DFT results

FeNiF₆ (space group R-3), at 8 GPa
functional: DFT (r2SCAN)
volume: 10 Å³ per atom

K₂ScInO₄ (space group P-6m2), -1% equibiaxial strain in (0001)
functional: hybrid DFT (HSE06)
volume: 14 Å³ per atom

Li₂CaAg₂P₂ (space group R-3m), -2.4% equibiaxial strain in (10-10)
functional: PET-MAD-S 1.6 (machine-learned potential)
energy relative to the unstrained cell: 7.285 meV/atom
mean in-plane stress, positive in tension: -2.831 GPa

AlB2-type VB₂ (space group P6/mmm)
functional: hybrid DFT (HSE06)
density of states within about 0.4 eV of the Fermi level: 0.273 states/eV per atom